DFT results

At the r²SCAN+rVV10 level, BaNi2P4 [I4/mmm] shows an E_f of -0.77 eV atom⁻¹.

According to r²SCAN, Ba2PbSbO6 [R-3, #148] has a volume per atom of 15.5 Å³/atom.

At the r²SCAN level, HfCuGe2 [P4/nmm, #129] shows an E_f of -0.42 eV atom⁻¹.

At the r²SCAN level, Li2TiGeO5 [Aem2, #39] shows a volume per atom of 10.7 Å³/atom.

At the PBE level, CsBaLuI6 [R3, #146] shows a theoretical electronic band gap of 3.42 eV.

At the r²SCAN level, NiPt2Zn [P4/mmm] shows a volume per atom of 13.6 Å³/atom.

According to HSE06, Ca2Ge3O8 [C2/m, #12] has a magnetic moment of 0.00 Bohr magnetons per atom.

According to r²SCAN+rVV10, AlSbO3 [Pcca] has a D_calc of 5.18 g/cc, an energy above the lowest-energy combination of other phases of 89 meV per atom and a crystal binding energy relative to isolated atoms of 5.34 eV atom⁻¹.

At the r²SCAN+rVV10 level, KLi2Bi [Pmmn, #59] shows an E_f of -0.60 eV atom⁻¹.

At the r²SCAN+rVV10 level, Eu2TeBr2 [P-3m1, #164] shows a magnetic moment of 2.80 Bohr magnetons per atom.

According to PBE, Mn2FeF6 [P-31m] has a D_calc of 4.03 g/cc, an energy above the lowest-energy combination of other phases of 65 meV per atom and a crystal binding energy relative to isolated atoms of 4.33 eV atom⁻¹.

At the HSE06 level, MoF3 [Pm-3m] shows an E_f of -2.55 eV atom⁻¹.